compound	space group	functional	volume per atom [Å3/atom]
intermetallic Ti8V	I4/mmm	MACE-MPA-0 (machine-learned potential)	16.6